DFT results

Within optB88-vdW, Bi at the Ta position (next to 3 S and 3 Se) in S2Se2TaW (No. 156) (substituted fraction x = 1/6) (remark: doubtful: it includes the strain energy of another functional's geometry) is found to have an energy of substitution of 4.91 eV.